Computed values

SiHI3 adsorbed on Si-terminated TaSi2(10-12) / rev-vdW-DF2 / longest intra-adsorbate I-Si bond length 2.46 Å / d_Si–H of the adsorbed species 1.53 Å
SiI4 adsorbed on Si-terminated C49-TiSi2(021) (axes a < c < b) / rev-vdW-DF2 (remark: some starts fell apart, so it may be short-lived) / longest intra-adsorbate I-Si bond length 2.48 Å
SiH2I2 adsorbed on Si-terminated tetragonal WSi2(112) / rev-vdW-DF2 / longest intra-adsorbate I-Si bond length 2.47 Å / d_Si–H of the adsorbed species 1.49 Å